Calculations on scandium tantalate (Cmc2_1) with r²SCAN yield a volume of 13 Å³ per atom. Calculations on Y6N3S2O (C2/m) (at the lattice parameters of Sc6N3S2O) with GGA-PBEsol (remark: without LO-TO splitting) yield a highest zone-center phonon of 607 cm⁻¹. With LDA, we obtain for Sr4PtAu (P4/mmm) a density of states within about 0.2 eV of the Fermi level of 0.621 states/eV per atom. With optB88-vdW, we obtain for Rb4SnP2 (R-3m) a formation energy of -0.3 eV per atom. With DD-RSH-CAM+SOC, we obtain for CsClF6 (R-3) (-0.8% (0001) biaxial strain) a theoretical band gap of 7.0 eV. With GGA-PBEsol, we obtain for BeMgSe2 (I-42d) a formation energy of -1.0 eV per atom. With r2SCAN+D4, we obtain for CuInSiS4 (I-4) (+0.5% (001) biaxial strain) a static dielectric constant of 9. With r2SCAN+rVV10, we obtain for FeCo3Ni2Zn2N2 (Fmmm) a magnetic moment of 0.7 μB per atom.